Mg3CdO4 (P-6m2), on the lattice of Mg3ZnO4; HSE06; theoretical smallest direct gap 3.304 eV
Sc2HfTe4 (Cmmm); r2SCAN (remark: without LO-TO splitting); highest zone-center phonon 226 cm⁻¹
OsPd5 (Cmmm); PBEsol; lowest optical phonon at the zone centre (negative if imaginary) 127.2 cm⁻¹
PbSnSSe (R3m), +0.8% biaxial strain in the (0001) plane; SOGGA; energy relative to the unstrained cell 0.742 meV/atom; mean in-plane stress, positive in tension 0.610 GPa
dimanganese nitride (P63/mmc); PET-OMat-S (machine-learned potential); lowest optical phonon at the zone centre (negative if imaginary) 167.7 cm⁻¹
In2Ga5N7 (R3m); r2SCAN; formation energy -0.42 eV per atom
Ga2S2Te (I41md), +1.5% biaxial strain in the (110) plane, other dimensions held; PBEsol (remark: without LO-TO splitting); highest zone-center phonon 368 cm⁻¹
Nb4Rh4Sn3Sb (P-43m); r2SCAN+SOC; density of states within about 0.4 eV of the Fermi level 0.864 states/eV per atom